First-principles data

Calculations on the CF2/Rh(211) adsorption system with rev-vdW-DF2 yield a smallest bond length between C of the adsorbate and Rh of the surface of 2.03 angstrom and a r_max(F–C), adsorbate-internal bonds of 1.36 angstrom.